Computed values

SiO2(10-10) face of α-quartz with a vicinal silanol density of 7.6 per nm², reaction O-H* + WF6 → O-WF5* + HF (first ligand exchange), 1.31 nm² cell by r2SCAN+rVV10 (remark: not checked against measurements) → pre-reaction adsorption energy, negative when bound -0.38 eV, energy of reaction between isolated reactants and isolated products 0.19 eV, pre-desorption reaction energy, from separated reactants to adsorbed products 0.09 eV, desorption energy of the gaseous product 0.10 eV
Ge(111), with one Br on each top Ge atom, etch step (*Ge)3GeBr + HCl(g) → (*Ge)2GeBrCl + *GeH (HCl breaking the Ge-Ge back bond), 1.25 nm² cell by HSE06-D3(BJ)//r2SCAN+rVV10 (remark: not checked against measurements) → binding energy of the reactant on the surface before reaction (negative if bound) -0.20 eV, reaction energy relative to the separated reactants 1.77 eV
H/Si(001)-(2×1) surface, reaction Si(SiH3)4(g) + H* → Si(SiH3)3* + SiH4(g) (exchange with a surface group; the two bonds swap partners) at a surface Si atom, 2.36 nm² cell by HSE06-D3(BJ)//r2SCAN+rVV10 (remark: not checked against measurements) → reactant E_ad (negative for exothermic adsorption) -0.78 eV, E(separated products) − E(separated reactants) -0.82 eV, pre-desorption reaction energy E_rxn (vs. separated reactants) -0.90 eV, desorption energy of the gas-phase product 0.08 eV
bare r-SnO2(110) (r = rutile), ligand transfer O* + MoF6 → O-MoF5* + F*, which hands F to a top Sn atom (originally bonded to 5 O), 1.29 nm² cell by RPBE//r2SCAN+rVV10 (remark: not checked against measurements; sensitive to the slab's thickness) → binding energy of the reactant on the surface before reaction (negative if bound) 0.01 eV, reaction energy relative to the separated reactants -0.71 eV, ΔE (separated reactants → product, best site) -0.78 eV
amorphous Si3N4 functionalized with NH2 (4.3/nm²) and NH (4.3/nm²), etch step (*N)SiF3 + HF(g) → *NH + SiF4(g) (HF breaking the last Si-N back bond; once the site has reacted with 2 HF; the site also has a dative bond to *NH2), at the Si that starts bonded to F at 1.61, F at 1.61, F at 1.63, N at 1.73 and N at 2.15 Å, whose 1.73 Å bond breaks, 1.16 nm² cell by HSE06-D3(BJ)//r2SCAN+rVV10 (remark: not checked against measurements; one patch of a glass that a learned potential made; one site of one small amorphous model; the surface is metastable, as it has a lower form) → initial-state adsorption energy E_ad (negative for binding) -0.84 eV
Cl-passivated Ge(001)-(2×1), reaction SiH2(g) + Cl* → SiH2Cl* (insertion in a surface bond) at a surface Sn atom next to Ge, 2.56 nm² cell by HSE06-D3(BJ)//r2SCAN+rVV10 (remark: not checked against measurements; a structure isn't fully relaxed) → pre-reaction adsorption energy, negative when bound -1.83 eV, reaction energy from separated reactants to product -3.30 eV